Crystal & Theory & new Al–I bond length in the first product [Å] & Mayer bond index for the Al-I bond formed in the first product & Hirshfeld charge of Al in the first product [e] & H-C bond length in the second product (bond formed by the reaction) [Å] & Mayer bond order of the second product's new hydrogen–carbon bond \\
\hline
homogeneous gas-phase protolytic reaction between Al(CH₃)I₂ and HI producing AlI₃ and CH₄ & ωB97X-D3(BJ) & 2.43 & 1.29 & 0.35 & 1.10 & 1.00 \\